Calculated properties

| crystal | symmetry | functional | atomic volume [Å³ per atom] |
|---|---|---|---|
| Pd3Ag2AuO6 | P2/m | PBEsol | 13.5 |